First-principles data

| Crystal | Symmetry | Method | Bulk modulus [GPa] |
|---|---|---|---|
| nickel selenide | Fm-3m, #225 | PBEsol | 132 |
| awaruite (Ni3Fe) | - | LDA | 248 |